CsLi2(OH)3 (P21/m) / r2SCAN meta-GGA / Cs RMS displacement per axis at 298 K: 0.135 Å / Li RMS displacement per axis at 298 K: 0.131 Å / O RMS displacement per axis at 298 K: 0.135 Å / H RMS displacement per axis at 298 K: 0.187 Å
Mg2OS (Pmmn) / r2SCAN meta-GGA / Mg RMS displacement per axis at 298 K: 0.087 Å / O RMS displacement per axis at 298 K: 0.071 Å / S RMS displacement per axis at 298 K: 0.079 Å